With r2SCAN + Landauer transport, we obtain for the Σ27 (115)[1-10] symmetric tilt grain boundary in bcc Ta (remark: this method missed its lab check; may depend on the cell's size) a RA of 1.09 fΩ m², an electron reflection coefficient R (mean) of 65.7 % and a ballistic Landauer conductance per unit area of 0.6047 ×10¹⁵ S/m².